Calculated properties

Crystal	Space group	System	Theory	Result
MoSe2	-	sheet	HSE06@PBE	calculated lowest direct bandgap 2.095 eV
Au4Pt	Im-3m, No. 229	-	LDA	volume per atom 20.4 Å3/atom